Zr₂SnS₆ in C2/m, no. 12 / r²SCAN+rVV10 / crystallographic density Dx: 3.74 g/cm^3 / ΔE vs. competing phases: 198 meV atom⁻¹ / E_coh: 4.94 eV atom⁻¹
calcite-type FeBO₃ / r²SCAN+U+rVV10 / crystallographic density Dx: 4.26 g/cm^3 / ΔE vs. competing phases: -24 meV atom⁻¹; vs measured: density 4.28 g/cm³ (trigonal, 298 K, X-ray density)